Calculated properties

crystal & symmetry & case & functional & calculated smallest direct gap [eV] \\
\hline
tetragonal PbTiO₃ & - & -0.75% uniaxial strain along [110] & GW (G0W0@LDA) & 4.324 \\
BaCO₃ & No. 167 & - & PBE0 & 6.904 \\